DFT results

A freestanding sheet of ZrSn2S5Se (No. 8) (layer count 2) was studied in r2SCAN meta-GGA, where its hole mass (harmonic mean over directions) equals 0.300 m_e.